DFT results

TS3, NH$_3$-assisted Si-Ge hydrolysis of Si(OH)$_3$-GeH$_3$ (SiGe cluster), aq. (3 further explicit waters, etchant at 1 mol/L, associative path; at this point: Si-Ge breaks) was studied in ωB97M-V/SMD//B3LYP-D4, where its WBI(Si–Ge_leaving) equals 0.36, its IAO net charge q(Si) of the central atom equals 1.81 e and its leaving-germanium IAO charge equals -0.28 e.
Within ωB97M-V/SMD//B3LYP-D4, the second intermediate in the aqueous cleavage of the Si-Ge bond of SiH-Ge at a corner of a ten-atom cage cut from silicon and capped with H, as on a (111) face, with Si elsewhere (a cluster model of SiGe) by HF2⁻ (3 further explicit waters, etchant at 1 mol/L, associative path; at this point: with the bond broken and a new group on the center) is found to have a WBI(Si–Ge_leaving) of 0.07, an IAO net charge q(Si) of the central atom of 0.69 e, a leaving-germanium IAO charge of -0.31 e and a Wiberg bond index of the newly formed Si–F bond of 0.53.
the first-formed intermediate in the aqueous reaction of HF$_2$⁻ with the SiGe model cluster SiF$_3$-Ge(GeH$_3$)$_3$ that breaks the silicon–germanium bond (3 further explicit waters, etchant at 1 mol/L, associative path; at this point: adduct) was studied in ωB97M-V/SMD//B3LYP-D4, where its WBI(Si–Ge_leaving) equals 0.85, its IAO net charge q(Si) of the central atom equals 1.74 e and its leaving-germanium IAO charge equals -0.24 e.
Within ωB97M-V/SMD//B3LYP-D4, the second transition state (TS2) in the mechanism by which HF cleaves the Si–Ge bond of SiF$_3$-Ge(SiH$_3$)$_3$ (a cluster representing SiGe) in water (3 further explicit waters, etchant at 1 mol/L, associative path; at this point: Si-Ge breaks) is found to have a WBI(Si–Ge_leaving) of 0.18, an IAO net charge q(Si) of the central atom of 2.12 e and a leaving-germanium IAO charge of -0.62 e.